DFT results

transition-state theory on r2SCAN+rVV10 gives methoxo(methyl)bis(methylcyclopentadienyl)hafnium adsorbed on a full inhibitor layer of (dimethylamino)trimethylsilane (bound by SiMe3(NMe2) + H* → SiC3H9* + C2H7N; 2.8 per nm²), less one molecule per cell, on amorphous SiO2 with 4.1 OH per nm² (1.45 nm² cell, gas at 10 Pa) (remark: not checked against measurements; one patch of a glass that a learned potential made; the slab has a lower form; with estimated vibrations) a log10(θ) at adsorption-desorption equilibrium for the intact molecule, 250 °C, reactions ignored of -6.2. transition-state theory on optB88-vdW//r2SCAN+rVV10 predicts that HfCl4 adsorbed on tungsten (110) surface with an ordered (2×1) oxygen adlayer in three-fold hollows at half-monolayer coverage (supercell area 1.13 nm², p_gas = 10 Pa) (remark: not checked against measurements) has a log10(θ) at adsorption-desorption equilibrium for the intact molecule, 250 °C, reactions ignored of 0.0. transition-state theory on rev-vdW-DF2//r2SCAN+rVV10 predicts that tetrakis(dimethylamido)titanium adsorbed on a full inhibitor layer of acetylacetone (enol) (bound by Hacac + NH2* → C5H7O2* + NH3; 3.4 per nm²) on amorphous Si₃N₄ with 4.3×10¹⁴ cm⁻² NH₂ and 4.3×10¹⁴ cm⁻² NH (supercell area 1.16 nm², p_gas = 10 Pa) (remark: not checked against measurements; one patch of a glass that a learned potential made; the slab has a lower form; with estimated vibrations) has a log10(θ) at adsorption-desorption equilibrium for the intact molecule, 250 °C, reactions ignored of -9.4. transition-state theory on optB88-vdW//r2SCAN+rVV10 predicts that HfI4 adsorbed on a full inhibitor layer of aniline (bound by aniline → C6H6N* + ½ H2; 1.9 per nm²), less one molecule per cell, on Ru (0001), bare (supercell area 1.57 nm², p_gas = 10 Pa) (remark: not checked against measurements; with estimated vibrations) has a log10(θ) at adsorption-desorption equilibrium for the intact molecule, 250 °C, reactions ignored of 0.0.